Simulation summary

| Crystal | Case | Functional | Remark | Minimum adsorbate–surface Si–Mo distance [Å] | Minimum adsorbate–surface H–Mo distance [Å] | Shortest Si-Si bond length at the adsorbate/surface interface [Å] | Length of the longest Si-H bond within the adsorbed species [Å] | Longest silicon-silicon bond length in the adsorbate [Å] |
|---|---|---|---|---|---|---|---|---|
| Si3H8 on PF3-covered, Si-terminated Mo3Si(110) (PF3 coverage 3.7 nm⁻²) | 1.35 nm² of surface per periodic cell | rev-vdW-DF2 | the layer rearranges into a higher form than its reference, and a lower one may exist | 2.63 | 1.81 | 2.73 | 1.73 | 2.38 |